| Formula | Space group | System | Theory | Result |
|---|---|---|---|---|
| Al2 Si1 Zr1 (100) surface | I4/mmm, no. 139 | slab thickness = 3.8 Å | MS-PBEl | density of states within about 0.2 eV of the Fermi level 0.803 states/eV per atom |
| Ag1 Cu1 W1 | - | (100) film, t ≈ 11 Å, outermost Ag atoms replaced with Ru | AM05 | work function 4.4 eV |